First-principles data

r2SCAN gives the TiCo(010) surface (Pnma, no. 62) (d_slab = 6.1 Å) an average nearest-neighbor distance of 2.366 Å, a slab thickness d between the centres of the outermost atoms of 3.980 Å and a shortest interatomic distance of 2.345 Å.
PBEsol predicts that a (100)-oriented slab of CrP2 (t ≈ 7 Å, outermost Cr atoms replaced with Mo) has an average nearest-neighbor distance of 2.342 Å, a thickness t measured between outermost atomic centres of 5.571 Å and a substituent–host NN distance in the slab of 2.381 Å.
r2SCAN predicts that the YHfCu4(101) surface (P4/mmm, no. 123) (d_slab = 9.3 Å) has an average nearest-neighbor distance of 2.588 Å, a slab thickness d between the centres of the outermost atoms of 7.629 Å and a shortest interatomic distance of 2.459 Å.
r2SCAN predicts that the (010) surface of Sr3Cd2P4 (C2/m) (4.3 Å film) has an average nearest-neighbor distance of 2.582 Å, a slab thickness d between the centres of the outermost atoms of 2.326 Å and a shortest interatomic distance of 2.142 Å.
r2SCAN gives the Hf2Se3(100) surface (P2_1/m, no. 11) (d_slab = 12.7 Å) an average nearest-neighbor distance of 2.643 Å, a slab thickness d between the centres of the outermost atoms of 12.53 Å and a shortest interatomic distance of 2.546 Å.
r2SCAN gives the (010) surface of CaScNi2Al4 (Amm2) (10.0 Å film) an average nearest-neighbor distance of 2.501 Å, a slab thickness d between the centres of the outermost atoms of 8.578 Å and a shortest interatomic distance of 2.402 Å.
r2SCAN predicts that the AuIn2Sn2Sb(10-10) surface (R-3m, no. 166) (d_slab = 9.2 Å) has an average nearest-neighbor distance of 2.818 Å, a slab thickness d between the centres of the outermost atoms of 10.13 Å and a shortest interatomic distance of 2.725 Å.
r2SCAN predicts that the (010) surface of Y4ZnGa3 (Imm2) (6.4 Å film) has an average nearest-neighbor distance of 2.788 Å, a slab thickness d between the centres of the outermost atoms of 4.198 Å and a shortest interatomic distance of 2.575 Å.
r2SCAN gives the Co2PtCu2(110) surface (Immm, no. 71) (d_slab = 6.3 Å) an average nearest-neighbor distance of 2.481 Å, a slab thickness d between the centres of the outermost atoms of 4.350 Å and a shortest interatomic distance of 2.427 Å.
r2SCAN predicts that the Sc2PtPdGa4(010) surface (Amm2, no. 38) (d_slab = 8.4 Å) has an average nearest-neighbor distance of 2.601 Å, a slab thickness d between the centres of the outermost atoms of 6.491 Å and a shortest interatomic distance of 2.525 Å.
r2SCAN gives the (001) surface of InNiO3 (Pnma) (10.2 Å film) an average nearest-neighbor distance of 1.952 Å, a slab thickness d between the centres of the outermost atoms of 9.302 Å and a shortest interatomic distance of 1.874 Å.
r2SCAN gives the AlB2-type BaGa2(11-20) surface (d_slab = 13.1 Å) an average nearest-neighbor distance of 2.843 Å, a slab thickness d between the centres of the outermost atoms of 11.39 Å and a shortest interatomic distance of 2.434 Å.
PBEsol predicts that the BiMnSe3(010) surface (P2_1/m, no. 11) (d_slab = 12.7 Å) has an average nearest-neighbor distance of 2.519 Å, a slab thickness d between the centres of the outermost atoms of 11.82 Å and a shortest interatomic distance of 2.308 Å.
PBEsol predicts that a (001)-oriented slab of Ru2Co3 (≈13-Å-thick layer, film plane {110} in the underlying cubic frame, outermost Ru exchanged for Cu) has an average nearest-neighbor distance of 2.381 Å, a thickness t measured between outermost atomic centres of 11.06 Å and a substituent–host NN distance in the slab of 2.388 Å.
r2SCAN predicts that the Zr2N(10-10) surface (P-3m1, no. 164) (d_slab = 8.5 Å) has an average nearest-neighbor distance of 2.217 Å, a slab thickness d between the centres of the outermost atoms of 7.146 Å and a shortest interatomic distance of 2.129 Å.
PBEsol predicts that a (11-20)-oriented slab of FrCrSe2 (about 8 Å thick, orientation given in the ordered crystal's axes, with sodium in place of the outermost francium) has an average nearest-neighbor distance of 2.657 Å, a thickness t measured between outermost atomic centres of 5.757 Å and a substituent–host NN distance in the slab of 3.328 Å.
r2SCAN predicts that the Ru2Al3(110) surface (I4/mmm, no. 139) (d_slab = 4.3 Å) has an average nearest-neighbor distance of 2.536 Å, a slab thickness d between the centres of the outermost atoms of 2.267 Å and a shortest interatomic distance of 2.534 Å.
r2SCAN predicts that the Cd3Hg2S2Te3(010) surface (Cm, no. 8) (d_slab = 8.8 Å) has an average nearest-neighbor distance of 2.626 Å, a slab thickness d between the centres of the outermost atoms of 7.568 Å and a shortest interatomic distance of 2.487 Å.
r2SCAN gives the (001) surface of Sr2TcO4 (I4/mmm) (6.4 Å film) an average nearest-neighbor distance of 2.202 Å, a slab thickness d between the centres of the outermost atoms of 4.200 Å and a shortest interatomic distance of 1.925 Å.
r2SCAN predicts that the Pd2B(010) surface (Pnnm, no. 58) (d_slab = 10.2 Å) has an average nearest-neighbor distance of 2.087 Å, a slab thickness d between the centres of the outermost atoms of 8.907 Å and a shortest interatomic distance of 2.054 Å.
HSE06 gives the Cs2MoOF5(100) surface (I4mm, no. 107) (d_slab = 6.4 Å) an average nearest-neighbor distance of 2.134 Å, a slab thickness d between the centres of the outermost atoms of 5.670 Å and a shortest interatomic distance of 1.686 Å.
r2SCAN gives the (10-11) surface of LaAl2C2 (P-3m1) (5.5 Å film) an average nearest-neighbor distance of 2.145 Å, a slab thickness d between the centres of the outermost atoms of 3.759 Å and a shortest interatomic distance of 1.968 Å.
r2SCAN predicts that the (10-11) surface of RhCo4 (R-3m) (6.6 Å film) has an average nearest-neighbor distance of 2.417 Å, a slab thickness d between the centres of the outermost atoms of 5.820 Å and a shortest interatomic distance of 2.372 Å.
PBEsol gives a (110)-oriented slab of Pb3SnSe4 (≈12-Å-thick layer, film plane {100} in the underlying cubic frame, outermost Sn exchanged for Cd) an average nearest-neighbor distance of 2.832 Å, a thickness t measured between outermost atomic centres of 9.158 Å and a substituent–host NN distance in the slab of 2.679 Å.